r²SCAN+rVV10//rev-vdW-DF2 run on CF3CHO adsorbate on Rh(111) (remark: the same calculation in rev-vdW-DF2 missed its lab check on binding energies; the slab's lower magnetic state isn't used) finished: harmonic free energy of adsorption at 10 Pa (200 °C) = -0.23 eV, harmonic free energy of adsorption at 10 Pa (300 °C) = 0.06 eV, harmonic free energy of adsorption at 10 Pa (400 °C) = 0.34 eV
r²SCAN+rVV10//rev-vdW-DF2 run on C2H2 adsorbed on Ir(211) (remark: the same calculation in rev-vdW-DF2 missed its lab check on binding energies) finished: harmonic free energy of adsorption at 10 Pa (200 °C) = -2.52 eV, harmonic free energy of adsorption at 10 Pa (300 °C) = -2.25 eV, harmonic free energy of adsorption at 10 Pa (400 °C) = -1.99 eV
optB88-vdW//rev-vdW-DF2 run on adsorbed NO on Al-terminated θ-CuAl2(001) (remark: the same calculation in rev-vdW-DF2 missed its lab check on binding energies; some starts fell apart, so it may be short-lived) finished: harmonic free energy of adsorption at 10 Pa (200 °C) = -2.23 eV, harmonic free energy of adsorption at 10 Pa (300 °C) = -1.98 eV, harmonic free energy of adsorption at 10 Pa (400 °C) = -1.72 eV
rev-vdW-DF2 run on TaCl5 adspecies on the Al termination of Al3Ta(110) (remark: this method missed its lab check on binding energies) finished: harmonic free energy of adsorption at 10 Pa (200 °C) = -0.93 eV, harmonic free energy of adsorption at 10 Pa (300 °C) = -0.66 eV, harmonic free energy of adsorption at 10 Pa (400 °C) = -0.39 eV
rev-vdW-DF2 run on AlCl3 on Al-terminated γ-TiAl(110) (remark: this method missed its lab check on binding energies) finished: harmonic free energy of adsorption at 10 Pa (200 °C) = -0.75 eV, harmonic free energy of adsorption at 10 Pa (300 °C) = -0.50 eV, harmonic free energy of adsorption at 10 Pa (400 °C) = -0.25 eV
r²SCAN+rVV10//rev-vdW-DF2 run on CH3CHO adsorbate on Ru(10-15) (remark: the same calculation in rev-vdW-DF2 missed its lab check on binding energies) finished: harmonic free energy of adsorption at 10 Pa (200 °C) = -0.76 eV, harmonic free energy of adsorption at 10 Pa (300 °C) = -0.48 eV, harmonic free energy of adsorption at 10 Pa (400 °C) = -0.21 eV
optB88-vdW//rev-vdW-DF2 run on SiH3F adsorbate on Mo(321) (remark: the same calculation in rev-vdW-DF2 missed its lab check on binding energies; some starts fell apart, so it may be short-lived) finished: harmonic free energy of adsorption at 10 Pa (200 °C) = -0.94 eV, harmonic free energy of adsorption at 10 Pa (300 °C) = -0.69 eV, harmonic free energy of adsorption at 10 Pa (400 °C) = -0.44 eV
optB88-vdW//rev-vdW-DF2 run on HCl adsorbate on the Co/Si-terminated CoSi2(110) facet (remark: the same calculation in rev-vdW-DF2 missed its lab check on binding energies) finished: harmonic free energy of adsorption at 10 Pa (200 °C) = 0.67 eV, harmonic free energy of adsorption at 10 Pa (300 °C) = 0.87 eV, harmonic free energy of adsorption at 10 Pa (400 °C) = 1.06 eV
rev-vdW-DF2 run on NbCp(CO)4 adsorbed on Si-terminated NbSi2(10-12) (remark: this method missed its lab check on binding energies; some starts fell apart, so it may be short-lived) finished: harmonic free energy of adsorption at 10 Pa (200 °C) = -0.06 eV, harmonic free energy of adsorption at 10 Pa (300 °C) = 0.25 eV, harmonic free energy of adsorption at 10 Pa (400 °C) = 0.57 eV
RPBE//rev-vdW-DF2 run on AlClF2 adsorbate on the Al/Ni-terminated NiAl(110) facet (remark: the same calculation in rev-vdW-DF2 missed its lab check on binding energies) finished: harmonic free energy of adsorption at 10 Pa (200 °C) = 0.17 eV, harmonic free energy of adsorption at 10 Pa (300 °C) = 0.43 eV, harmonic free energy of adsorption at 10 Pa (400 °C) = 0.69 eV
optB88-vdW//rev-vdW-DF2 run on SiCl3CH3 adspecies on the Si termination of Mo3Si(110) (remark: the same calculation in rev-vdW-DF2 missed its lab check on binding energies) finished: harmonic free energy of adsorption at 10 Pa (200 °C) = 0.64 eV, harmonic free energy of adsorption at 10 Pa (300 °C) = 0.87 eV, harmonic free energy of adsorption at 10 Pa (400 °C) = 1.11 eV
r²SCAN+rVV10//rev-vdW-DF2 run on tmeda adsorbed on Ni/Si-terminated NiSi(111), tmeda: tetramethylethylenediamine (remark: the same calculation in rev-vdW-DF2 missed its lab check on binding energies) finished: harmonic free energy of adsorption at 10 Pa (200 °C) = -0.41 eV, harmonic free energy of adsorption at 10 Pa (300 °C) = -0.10 eV, harmonic free energy of adsorption at 10 Pa (400 °C) = 0.20 eV
rev-vdW-DF2 run on NH3 adsorbate on the Al/Co-terminated CoAl(110) facet (remark: this method missed its lab check on binding energies) finished: harmonic free energy of adsorption at 10 Pa (200 °C) = 0.21 eV, harmonic free energy of adsorption at 10 Pa (300 °C) = 0.43 eV, harmonic free energy of adsorption at 10 Pa (400 °C) = 0.65 eV
rev-vdW-DF2 run on Al(N(CH3)2)F2 fragment on the aluminum-terminated Al3Ti(110) surface (remark: this method missed its lab check on binding energies) finished: harmonic free energy of adsorption at 10 Pa (200 °C) = -1.08 eV, harmonic free energy of adsorption at 10 Pa (300 °C) = -0.79 eV, harmonic free energy of adsorption at 10 Pa (400 °C) = -0.51 eV
rev-vdW-DF2 run on CH3Cl(ads) on the mixed Sc–Si termination of ScSi(010) (unit cell edges c < a < b) (remark: this method missed its lab check on binding energies; the program warned about an electronic state) finished: harmonic free energy of adsorption at 10 Pa (200 °C) = 0.45 eV, harmonic free energy of adsorption at 10 Pa (300 °C) = 0.65 eV, harmonic free energy of adsorption at 10 Pa (400 °C) = 0.86 eV
rev-vdW-DF2 run on SiF2 adsorbed on Si-terminated C49-TiSi2(021) (axes a < c < b) (remark: this method missed its lab check on binding energies) finished: harmonic free energy of adsorption at 10 Pa (200 °C) = -0.61 eV, harmonic free energy of adsorption at 10 Pa (300 °C) = -0.36 eV, harmonic free energy of adsorption at 10 Pa (400 °C) = -0.11 eV
optB88-vdW//rev-vdW-DF2 run on SiClF3 adsorbed on Ru/Si-terminated CsCl-type RuSi(110) (remark: the same calculation in rev-vdW-DF2 missed its lab check on binding energies) finished: harmonic free energy of adsorption at 10 Pa (200 °C) = 0.81 eV, harmonic free energy of adsorption at 10 Pa (300 °C) = 1.03 eV, harmonic free energy of adsorption at 10 Pa (400 °C) = 1.26 eV
RPBE//rev-vdW-DF2 run on MoF3 adsorbed on the Si-terminated (10-11) surface of hexagonal MoSi2 (remark: the same calculation in rev-vdW-DF2 missed its lab check on binding energies; the surface itself rearranges; a bond is so stretched that an adsorbate may be little more than its pieces; some starts fell apart, so it may be short-lived) finished: harmonic free energy of adsorption at 10 Pa (200 °C) = -1.20 eV, harmonic free energy of adsorption at 10 Pa (300 °C) = -0.93 eV, harmonic free energy of adsorption at 10 Pa (400 °C) = -0.65 eV
r²SCAN+rVV10//rev-vdW-DF2 run on CoCp(CO)2 adsorbed on Co/Si-terminated CoSi(100) (remark: the same calculation in rev-vdW-DF2 missed its lab check on binding energies; the slab's lower magnetic state isn't used) finished: harmonic free energy of adsorption at 10 Pa (200 °C) = -1.08 eV, harmonic free energy of adsorption at 10 Pa (300 °C) = -0.79 eV, harmonic free energy of adsorption at 10 Pa (400 °C) = -0.51 eV
rev-vdW-DF2 run on H2 adspecies on the Si termination of NiSi2(111) (remark: this method missed its lab check on binding energies) finished: harmonic free energy of adsorption at 10 Pa (200 °C) = 0.61 eV, harmonic free energy of adsorption at 10 Pa (300 °C) = 0.74 eV, harmonic free energy of adsorption at 10 Pa (400 °C) = 0.86 eV
rev-vdW-DF2 run on SiCl4 adsorbed on Si-terminated IrSi(011) (axes b < a < c) (remark: this method missed its lab check on binding energies) finished: harmonic free energy of adsorption at 10 Pa (200 °C) = 0.74 eV, harmonic free energy of adsorption at 10 Pa (300 °C) = 0.97 eV, harmonic free energy of adsorption at 10 Pa (400 °C) = 1.19 eV
optB88-vdW//rev-vdW-DF2 run on AlCl adspecies on the Al termination of RuAl(100) (remark: the same calculation in rev-vdW-DF2 missed its lab check on binding energies) finished: harmonic free energy of adsorption at 10 Pa (200 °C) = -0.28 eV, harmonic free energy of adsorption at 10 Pa (300 °C) = -0.05 eV, harmonic free energy of adsorption at 10 Pa (400 °C) = 0.18 eV
r²SCAN+rVV10//rev-vdW-DF2 run on Cu(iPr-amd) adsorbed on Cu(111), iPr-amd: N,N'-diisopropylacetamidinate (remark: the same calculation in rev-vdW-DF2 missed its lab check on binding energies) finished: harmonic free energy of adsorption at 10 Pa (200 °C) = -2.02 eV, harmonic free energy of adsorption at 10 Pa (300 °C) = -1.71 eV, harmonic free energy of adsorption at 10 Pa (400 °C) = -1.40 eV
optB88-vdW//rev-vdW-DF2 run on CHCOH adsorbed on Ni(111) (remark: the same calculation in rev-vdW-DF2 missed its lab check on binding energies) finished: harmonic free energy of adsorption at 10 Pa (200 °C) = -1.78 eV, harmonic free energy of adsorption at 10 Pa (300 °C) = -1.50 eV, harmonic free energy of adsorption at 10 Pa (400 °C) = -1.23 eV
rev-vdW-DF2 run on (CH3)3CNH2 adspecies on the Si termination of Mo5Si3(110) (remark: this method missed its lab check on binding energies) finished: harmonic free energy of adsorption at 10 Pa (200 °C) = 0.31 eV, harmonic free energy of adsorption at 10 Pa (300 °C) = 0.57 eV, harmonic free energy of adsorption at 10 Pa (400 °C) = 0.84 eV
rev-vdW-DF2 run on C2H4 adsorbate on Pt(111) (remark: this method missed its lab check on binding energies) finished: harmonic free energy of adsorption at 10 Pa (200 °C) = -0.23 eV, harmonic free energy of adsorption at 10 Pa (300 °C) = 0.02 eV, harmonic free energy of adsorption at 10 Pa (400 °C) = 0.27 eV
rev-vdW-DF2 run on SiH3N(C(CH3)(NCH3))(CH3) adsorbed on Si-terminated MnP-type RhSi(011) (axes b < a < c) (remark: this method missed its lab check on binding energies; some starts fell apart, so it may be short-lived) finished: harmonic free energy of adsorption at 10 Pa (200 °C) = -0.18 eV, harmonic free energy of adsorption at 10 Pa (300 °C) = 0.12 eV, harmonic free energy of adsorption at 10 Pa (400 °C) = 0.42 eV
rev-vdW-DF2 run on SiBr2I2 adsorbed on the Si-terminated HfSi(210) surface (b < c < a) (remark: this method missed its lab check on binding energies; an adsorbate has partly split; some starts fell apart, so it may be short-lived) finished: harmonic free energy of adsorption at 10 Pa (200 °C) = -1.92 eV, harmonic free energy of adsorption at 10 Pa (300 °C) = -1.66 eV, harmonic free energy of adsorption at 10 Pa (400 °C) = -1.41 eV
r²SCAN+rVV10//rev-vdW-DF2 run on Ni(PF3)4 adsorbed on δ-Ni2Si(100) (b < a < c setting) with Ni termination (remark: the same calculation in rev-vdW-DF2 missed its lab check on binding energies; some starts fell apart, so it may be short-lived) finished: harmonic free energy of adsorption at 10 Pa (200 °C) = 0.57 eV, harmonic free energy of adsorption at 10 Pa (300 °C) = 0.84 eV, harmonic free energy of adsorption at 10 Pa (400 °C) = 1.12 eV
r²SCAN+rVV10//rev-vdW-DF2 run on CH3CH2CH2CH3 adsorbed on Al/Ir-terminated IrAl(110) (remark: the same calculation in rev-vdW-DF2 missed its lab check on binding energies) finished: harmonic free energy of adsorption at 10 Pa (200 °C) = 0.61 eV, harmonic free energy of adsorption at 10 Pa (300 °C) = 0.84 eV, harmonic free energy of adsorption at 10 Pa (400 °C) = 1.06 eV
RPBE//rev-vdW-DF2 run on MoOBr/β-Mo2N(001) (mixed Mo/N termination) (remark: the same calculation in rev-vdW-DF2 missed its lab check on binding energies) finished: harmonic free energy of adsorption at 10 Pa (200 °C) = -2.95 eV, harmonic free energy of adsorption at 10 Pa (300 °C) = -2.64 eV, harmonic free energy of adsorption at 10 Pa (400 °C) = -2.34 eV
r²SCAN+rVV10//rev-vdW-DF2 run on HI adsorbate on the Al/Sc-terminated Al3Sc(111) facet (remark: the same calculation in rev-vdW-DF2 missed its lab check on binding energies) finished: harmonic free energy of adsorption at 10 Pa (200 °C) = 0.52 eV, harmonic free energy of adsorption at 10 Pa (300 °C) = 0.73 eV, harmonic free energy of adsorption at 10 Pa (400 °C) = 0.94 eV